Simulation summary

LDA predicts that TiO2 in the rutile structure with Mg on 1 of the Ti sites and 1 O site left vacant in 8 formula units (most energetically favorable configuration examined, (101) film epitaxially constrained to the SnO2 lattice, symmetry P1) (remark: not checked against measurements; for one orientation of the dopants; the film keeps a shear from its dopants' order) has a strain imposed on the film's plane through the basal lattice constant (positive if tensile) of 3.50 % and a strain imposed on the film's plane through lattice constant c (positive if tensile) of 8.13 %.